| formula | space group | system | functional | remark | result |
|---|---|---|---|---|---|
| tetragonal intermetallic TaNi3Pt4(101) surface | I4/mmm, No. 139 | terminated by Pt over Ta and, on the other side, terminated by Ni over Pt, Ni, Pt and Ni | DFT-r2SCAN | - | mean E_surf 2.49 J/m2; mean tensile surface stress τ (in-plane average) 1.9 N/m |
| cubic Y2ZnSe4 (yttrium zinc selenide) | Fd-3m, No. 227 | Zn-on-Se antisite, optimal growth conditions for forming the defect | r2SCAN+rVV10 with HSE06 band edges | - | defect formation energy at mid-gap 0.90 eV |
| orthorhombic manganese chromate(011) surface | Cmcm, No. 63 | terminated by 4 O over Cr, from the bulk band edges | r2SCAN+U | - | ionization energy 6.53 eV |
| orthorhombic Sr4AlTaO8 (strontium aluminum tantalum oxide) | Cmmm, No. 65 | (101) surface, terminated by Sr4AlTaO8 over Sr4AlTaO8, from the bulk band edges | DFT-HSE06 | - | ionization energy 5.16 eV |
| orthorhombic NaCuTiS3 (sodium copper titanium sulfide) | Pnma, No. 62 | - | DFT-r2SCAN | - | E_form -1.25 eV per atom |
| monoclinic La2MgPtO6 (lanthanum magnesium platinum oxide) | P2_1/c, No. 14 | Mg-on-Pt antisite, optimal growth conditions for forming the defect | r2SCAN with HSE06 band edges | further charges may be stable | defect formation energy at the valence band maximum (q = -1) 2.40 eV; defect formation energy at the valence band maximum (q = -2) 3.01 eV |
| tetragonal Sr3Cu2Sc2O5S2(001) surface | I4/mmm, No. 139 | terminated by a half-occupied layer of Cu over S, from the bulk band edges | DFT-HSE06 | - | CBM depth below vacuum 2.52 eV |
| orthorhombic Ta5B6 (tantalum boride) | Cmmm, No. 65 | dilute substitutional O on the B site | DFT-r2SCAN | - | solution enthalpy at the solid solubility limit 3.55 eV; volume difference relative to the pure host 3.0 Å³ per solute atom |
| monoclinic ordered Hg0.5Cd0.5O | C2/m, No. 12 | H interstitial, in equilibrium with the host's decomposition products | r2SCAN with HSE06 band edges | The perfect crystal gains by a distortion that a defect or a carrier set off in another calculation, so it is probably unstable at 0 K, and these numbers are for the undistorted form | defect formation energy at the valence band maximum (q = +1) -0.53 eV; defect formation energy at the valence band maximum (q = 0) 1.34 eV |
| VNi4P16 | C2/c | (10-1) surface, ending in P over Ni and 3 P | DFT-r2SCAN | - | electron work function 5.08 eV |
| Y(SeO3)F | P21/m | (100) surface, ending in F over Se | DFT-r2SCAN | - | change in distance of the outermost F atoms from the slab midplane on relaxation -0.08 angstrom |
| monoclinic Y2Au5F21 (yttrium gold fluoride) | P2/c, No. 13 | (10-2) surface, terminated by F over F and F, from the bulk band edges | DFT-r2SCAN | - | CBM depth below vacuum 6.92 eV |